Computed values

- the gas-phase dissociative electron attachment e⁻ + C2F3I → CFI⁻ + CF2, parent molecule: trifluoroiodoethylene: r²SCAN-D4//ωB97X-D3(BJ) (remark: not checked against measurements) thermochemical reaction threshold ΔE(0 K) 2.09 eV
- reaction Ru(EtCp)2(g) + 4 chd(g) → Ru(s) + 19/3 C6H6(g) + 6 H2(g), chd: 1,3-cyclohexadiene: rev-vdW-DF2 (remark: this method missed its lab check, putting depositions too far uphill) ΔE$_{elec}$ of reaction -0.03 eV, free energy change of the reaction at 200 °C, 1 bar of each gas -5.51 eV, free energy change of the reaction at 300 °C, 1 bar of each gas -6.39 eV, free energy change of the reaction at 400 °C, 1 bar of each gas -7.29 eV
- hydroxylated m-HfO$_2$($\bar{1}$11) with terminal and bridging OH coverages of 2.3 and 2.3 nm⁻², Si atom (bonded to H and 3 N) of intact adsorbed SiH(NMe2)3, adsorbed at a surface density of 0.76 × 10¹⁴ per cm²: PBEsol ΔSCF on r²SCAN+rVV10 geometries (remark: not checked against measurements) core-level Si 2p3/2 binding-energy shift (relative to Si bonded to H and 3 N in gaseous SiH(NMe2)3) 0.34 eV
- Ti + La system (two neutral atoms in free space), lowest state identified, spin-unrestricted SCF: scalar-relativistic CCSD(T) (remark: unlike r2SCAN's) net number of unpaired spins at a separation of 1.5 Å 1
- amorphous indium gallium zinc oxide with an atomic ratio of In:Ga:Zn = 2:2:1, O atom (neighbours Ga at 1.83 Å (which has 4 O), Ga at 1.87 Å (4 O), In at 2.32 Å (6 O)), melt-quench model no. 1, without defects: r²SCAN (remark: not checked against measurements; a learned potential made the glass) initial-state ΔBE(O 1s) vs. the O mean in the defect-free film -0.14 eV
- a-InGaZnO$_4$ cooled at a rate of 3 × 10¹² K/s, O atom (bonded to 1 In and 2 Ga; 3.57 Å from the defect) at an O vacancy holding one H (charge +1; as H on metal; the missing O was bonded to 1 In and 2 Ga; nearest metals Ga at 1.5 Å, Ga at 2.0 Å, In at 2.5 Å, In at 3.2 Å and Ga at 3.6 Å): r²SCAN (remark: not checked against measurements; a learned potential made the glass; includes a lasting rearrangement of the glass; without the cell's charged background, about 0.2 eV higher per unit of positive charge; with the core hole its sign may differ) initial-state ΔBE(O 1s) vs. the O mean in the defect-free film 0.38 eV, initial-state ΔBE(O 1s) vs. the same atom without the defect 0.19 eV
- the Σ3 (774)/(558)[1-10] asymmetric tilt grain boundary in bcc W: LAK + Landauer transport (remark: the same calculation in r2SCAN missed its lab check) RA product 1.72 fΩ m², ⟨R⟩, average electron reflection probability 55.6 %, conductance per area from the Landauer formula 0.3230 ×10¹⁵ S/m²
- amorphous Al$_2$O$_3$/amorphous In$_3$GaZn$_2$O$_8$ heterostructure, In atom (bonded to 6 O at 2.14 to 2.24 Å; 2.8 Å into the amorphous In3GaZn2O8 from the interface) in a stack: PBEsol ΔSCF on HSE06 geometries (remark: atoms' shifts narrowly missed their lab check; one small model of the interface) core-level shift (CLS) of In 3d from its mean binding energy at interior sites of the amorphous In$_3$GaZn$_2$O$_8$ -0.14 eV, ΔE$_B$(In 3d, initial state) relative to the amorphous In$_3$GaZn$_2$O$_8$ interior mean -0.28 eV, ΔBE(In 3d) from final-state screening (vs. a-In$_3$GaZn$_2$O$_8$ interior average) 0.14 eV